{"formula": "Nb1 S4 W1", "sg": "Cm", "case": "2D slab, number of layers: 1", "xc": "RPBE", "work function Φ [eV]": 5.8}
{"formula": "CrTe", "case": "(10-10) film, about 10 Å thick", "xc": "HSE06", "largest on-site spin moment [μ_B]": 3.992}
{"formula": "Hf3 N4 Nb1", "sg": "Pm3̄m", "case": "Se_N (next to 4 Hf and 2 Nb), doped with 25% selenium", "xc": "LDA", "density of states within about 0.4 eV of the Fermi energy [states/eV per atom]": 0.461}
{"formula": "monoclinic Ga₂Se₃", "xc": "HSE06@PBE", "computed E_gap [eV]": 1.9, "expt.": "band gap 1.96 eV (β, 300 K, indirect, electroabsorption)"}